| Crystal | Space group | System | Theory | Remark | Result |
|---|---|---|---|---|---|
| auricupride (Cu3Au) | - | - | DFT-PBE | - | density of states within about 0.2 eV of the Fermi energy 0.281 states/eV per atom |
| Ru | Fm-3m | - | DFT-PBE | - | density of states within about 0.2 eV of the Fermi energy 1.040 states/eV per atom; average Fermi velocity 7.076 10⁵ m/s |
| ZnCu(11-20) | R-3m | 6.6 Å film | DFT-PBE | - | density of states within about 0.2 eV of the Fermi energy 0.378 states/eV per atom |
| WC-type MoN(11-20) | - | 7.1 Å film | rev-vdW-DF2 | - | density of states within about 0.2 eV of the Fermi energy 0.726 states/eV per atom |
| cubic ZrN | - | - | DFT-PBE | - | density of states within about 0.2 eV of the Fermi energy 0.334 states/eV per atom; average Fermi velocity 10.16 10⁵ m/s |
| Al4TaTi(010) | Amm2 | 3.9 Å film | DFT-PBE | - | density of states within about 0.2 eV of the Fermi energy 0.706 states/eV per atom |
| rock-salt InP(110) | - | 5.9 Å film | rev-vdW-DF2 | - | density of states within about 0.2 eV of the Fermi energy 0.720 states/eV per atom |
| AgCo | P-6m2 | - | WC | - | density of states within about 0.2 eV of the Fermi energy 1.143 states/eV per atom; average Fermi velocity 3.045 10⁵ m/s; spin polarisation in the vicinity of the Fermi level -73.45 %; maximum local spin moment 1.717 Bohr magnetons |
| AlCu | R-3m | - | DFT-PBE | - | density of states within about 0.2 eV of the Fermi energy 0.333 states/eV per atom |
| AuLiAsCl | Pmmn | - | r2SCAN+SOC | doubtful: the k-mesh, or the interpolation on it, may be too coarse | density of states within about 0.2 eV of the Fermi energy 0.132 states/eV per atom |
| beta-Sn(110) | - | 12.4 Å film | RPBE | - | density of states within about 0.2 eV of the Fermi energy 0.568 states/eV per atom |
| MnS(001) | Fm-3m | 9.9 Å film | DFT-PBEsol | not the ground state | density of states within about 0.2 eV of the Fermi energy 0.661 states/eV per atom; spin polarisation in the vicinity of the Fermi level -12.75 %; maximum local spin moment 3.975 Bohr magnetons |
| MgCuAl2 | Cmcm | (001) surface, 3.5 Å film | BLYP | - | density of states within about 0.2 eV of the Fermi energy 0.838 states/eV per atom |
| corundum V2O3 | - | - | DFT (LDA) | doubtful | density of states within about 0.2 eV of the Fermi energy 0.354 states/eV per atom; spin polarisation in the vicinity of the Fermi level 10.65 % |
| Zn2CuMn(110) | P4/mmm | 7.7 Å film | DFT-PBEsol | - | density of states within about 0.2 eV of the Fermi energy 0.620 states/eV per atom; spin polarisation in the vicinity of the Fermi level -34.13 %; maximum local spin moment 3.609 Bohr magnetons |
| SnCuO2 | P4mm | - | PBE+D3(BJ) | - | density of states within about 0.2 eV of the Fermi energy 0.445 states/eV per atom |
| Cd4S3Te | R-3m | (11-20) surface, 5.8 Å film | AM05 | - | density of states within about 0.2 eV of the Fermi energy 0.395 states/eV per atom |
| WTaS4 | Cm | two-dimensional crystal, 2 layers | PBE+D3(BJ) | - | density of states within about 0.2 eV of the Fermi energy 0.441 states/eV per atom |
| Al2NiCo(001) | P21 | 4.6 Å film | DFT-PBEsol | - | density of states within about 0.2 eV of the Fermi energy 0.908 states/eV per atom |
| ordered NiGe0.5Si0.5(100) | P21 | 9.2 Å film | DFT (LDA) | - | density of states within about 0.2 eV of the Fermi energy 0.376 states/eV per atom |
| NiTiSi4(11-20) | R-3m | 3.6 Å film | vdW-DF-cx | - | density of states within about 0.2 eV of the Fermi energy 0.482 states/eV per atom |
| Cu2ThGe2(100) | I4/mmm | 6.2 Å film | DFT-PBEsol | doubtful | density of states within about 0.2 eV of the Fermi energy 0.643 states/eV per atom |
| ordered W0.5Mo0.5Si2(100) | C2/m | 15.6 Å film | DFT (LDA) | - | density of states within about 0.2 eV of the Fermi energy 0.297 states/eV per atom |
| NiCoFe2(110) | P4/mmm | 4.1 Å film | DFT-PBEsol | - | density of states within about 0.2 eV of the Fermi energy 0.750 states/eV per atom; spin polarisation in the vicinity of the Fermi level -58.27 %; maximum local spin moment 2.873 Bohr magnetons |
| LiTiO2 | P4/mmm | (110) surface, 8.4 Å film | DFT-PBE | - | density of states within about 0.2 eV of the Fermi energy 0.271 states/eV per atom |
| orthorhombic PtSi(100) | - | 11.2 Å film | RPBE | - | density of states within about 0.2 eV of the Fermi energy 0.277 states/eV per atom |
| rhombohedral Bi | R-3m | (10-11) surface, 11.1 Å film | DFT-PBEsol | doubtful | density of states within about 0.2 eV of the Fermi energy 0.142 states/eV per atom |
| TaMo2 | Fmmm | (100) surface, 4.8 Å film | DFT-PBEsol | - | density of states within about 0.2 eV of the Fermi energy 1.496 states/eV per atom |
| FeSi | - | (001) surface slab, about 9 Å thick, with Ru for the outermost Fe | DFT-PBE | - | density of states within about 0.2 eV of the Fermi energy 0.896 states/eV per atom; spin polarisation in the vicinity of the Fermi level -43.58 %; maximum local spin moment 1.005 Bohr magnetons |
| MnCo2 | P-3m1 | (0001) surface, 11.8 Å film | DFT (r2SCAN) | doubtful | density of states within about 0.2 eV of the Fermi energy 1.452 states/eV per atom |
| IrO2(100) | P42/mnm | 6.7 Å film | DFT-PBEsol | - | density of states within about 0.2 eV of the Fermi energy 0.783 states/eV per atom |
| NiFe(11-20) | R-3m | 6.3 Å film | DFT-PBE | - | density of states within about 0.2 eV of the Fermi energy 1.077 states/eV per atom; spin polarisation in the vicinity of the Fermi level -66.76 %; maximum local spin moment 2.956 Bohr magnetons |